We ran r²SCAN ΔSCF on r²SCAN+rVV10 geometries on a surface Ga atom (bonded to 3 N, and to C of the adsorbate; 0.2 Å above the adsorbate-free surface's top heavy atom) beside reacted Pt(MeCp)Me3 (split into C8H13Pt (on Ga and N) and CH3 (on Ga)) on GaN(10-10) (clean surface) (surface concentration Γ = 1.01 nm⁻²) (remark: its lab check passed, but had no case like this; other products may be lower) and found that its Ga 2p3/2 core-level shift with respect to the substrate line is -0.06 eV, its initial-state contribution to the Ga 2p3/2 core-level shift relative to the substrate peak is -0.13 eV and its relaxation contribution to the Ga 2p3/2 chemical shift with respect to the substrate peak is 0.07 eV.
When a surface Ga atom (bonded to 3 O, and to N of the adsorbate; 1.6 Å below the adsorbate-free surface's top heavy atom) beside the adsorbed product of the step OH* + N2H4 → NHNH2* + H2O on (010)-oriented β-Ga$_2$O$_3$ with a hydroxylated surface (terminal OH: 5.8 × 10¹⁴ cm⁻², bridging OH: 5.8 × 10¹⁴ cm⁻²) (surface concentration Γ = 0.73 nm⁻²) is calculated with HSE06 ΔSCF on r²SCAN+rVV10 geometries (remark: its lab check passed, but had no case like this; the product may have lower forms), the Ga 2p3/2 core-level shift with respect to the substrate line is -0.16 eV.